Calculated properties

Q: What does PBEsol ΔSCF on r2SCAN+rVV10 geometries give for a surface Ti atom (bonded to 7 Si, and to O of the adsorbate; 0.1 Å below the adsorbate-free surface's top heavy atom) beside reacted O3 (split into 3 × O (on Si and Ti)) on TiSi2(001) (Strukturbericht C54, clean surface) (adsorption density 0.64 nm⁻²) (remark: its lab check passed, but had no case like this; the thin slab distorts; the surface is metastable, as it has a lower form; other products may be lower)?
A: The Ti 2p3/2 BE shift from the substrate signal is 0.37 eV.

Task: estimate the RPBE ΔSCF on r2SCAN+rVV10 geometries result for a surface Ti atom (bonded to 5 N, and to N of the adsorbate; 0.2 Å above the adsorbate-free surface's top heavy atom) beside the adsorbed product of the step SiMe3(NMe2) → SiMe3* + NMe2* on bare TiN(100) (coverage 0.86 per nm²) (remark: its lab check passed, but had no case like this; the product may have lower forms).
Answer: Ti 2p3/2 BE shift from the substrate signal 0.38 eV